First-principles data

Crystal, Symmetry, Case, Theory, Result, expt.
Y3Ni3Ga8(001) slab, "Immm, No. 71", ISPIN = 1, r²SCAN, surface energy 1.3 J/m², -
bcc V, -, ISPIN = 1, r²SCAN, density 6.38 g/cm³; cohesive energy 4.67 eV/atom; states at Fermi level 1.67 per eV per atom, "V (Im-3m): cohesive energy = 514.2 kJ/mol, or 5.329 eV per atom (enthalpy of atomisation); V (cubic, Im-3m): density = 6110 kg/m³ (298 K)"